DFT results

yttrium scandate (space group R3c, #161) / HSE06 / calculated min. direct gap 6.33 eV / bandgap calculated with spin–orbit coupling (SOC) 6.33 eV / density 4.72 g cm⁻³ / signed distance to the hull of all other phases (positive above) 42 meV per atom [experiment: YScO3 (perovskite, Pnma): density = 4.931 g/cm³ (from unit-cell volume); YScO3 (phase not stated): band gap = 5.8 eV (film, co-sputtered on Ge)]
bismuth scandium sulfide BiScS3 (space group R-3, #148) / HSE06+D3 / calculated min. direct gap 2.48 eV / bandgap calculated with spin–orbit coupling (SOC) 1.54 eV / density 5.03 g cm⁻³ / signed distance to the hull of all other phases (positive above) 72 meV per atom
CsHf4O7N (space group Cm, #8) / HSE06 / calculated min. direct gap 5.10 eV
silver aluminum sulfide AgAl5S8 (space group P-42m, #111) / HSE06 / calculated min. direct gap 3.24 eV / bandgap calculated with spin–orbit coupling (SOC) 2.92 eV
RbLiAl8V2O18 (space group P-3m1) / HSE06 / calculated min. direct gap 4.69 eV
barium gallium oxide BaGa4O7 (space group C2/c, #15) / HSE06 / calculated min. direct gap 4.25 eV / bandgap calculated with spin–orbit coupling (SOC) 4.25 eV
Mg2SnGeN4 (space group Pmn2_1, #31) / HSE06 / calculated min. direct gap 2.76 eV
bismuth gallium molybdenum oxide Bi3GaMo2O12 (space group P-4, #81) / HSE06 / calculated min. direct gap 3.64 eV
Rb2TeSe (space group Pmmn, #59) / r²SCAN+rVV10 / calculated min. direct gap 1.32 eV
Ba2PdI2 (space group P-3m1) / HSE06 / calculated min. direct gap 1.74 eV / bandgap calculated with spin–orbit coupling (SOC) 1.72 eV
AgAlTeSe (space group I2_12_12_1, #24) / HSE06 / calculated min. direct gap 2.07 eV / bandgap calculated with spin–orbit coupling (SOC) 1.89 eV
scandium rhodium oxide ScRhO3 (space group R3c, #161) / HSE06 / calculated min. direct gap 3.11 eV / density 5.93 g cm⁻³ / signed distance to the hull of all other phases (positive above) 12 meV per atom